Simulation summary

Ag2S6TeV3 (10-10) surface (No. 189), 9.4 Å thin film / GGA-PBEsol / density of states within about 0.2 eV of the Fermi energy 0.466 states/eV per atom
ScZrRuGa (P4mm), (110) surface, 9.2 Å film / r²SCAN / density of states within about 0.2 eV of the Fermi energy 0.648 states/eV per atom
HfTaGe (P4/nmm) / r²SCAN+SOC / density of states within about 0.2 eV of the Fermi energy 0.370 states/eV per atom
intermetallic SrPd2ZnAl (No. 119) / rev-vdW-DF2 / density of states within about 0.2 eV of the Fermi energy 0.433 states/eV per atom